Q: What does r2SCAN meta-GGA give for ZrTiBSe (R3m)?
A: The volume is 16 Å³ per atom.

Q: What does HSE06 hybrid DFT give for Pt3Ru3W2 (P-6m2)?
A: The computed band gap is 0.0 eV.

Task: estimate the DFT (PBEsol) result for Ca2AlF8 (C2/m) (+1.5% shear strain between [100] and [010]).
Answer: lowest optical phonon at the zone centre (negative if imaginary) 99.76 cm⁻¹

Q: What does HSE06 hybrid DFT give for BiLaO2Br2 (P4mm)?
A: The computed smallest direct gap is 3.666 eV and the hole mass (harmonic mean over directions) is 1.304 m_e.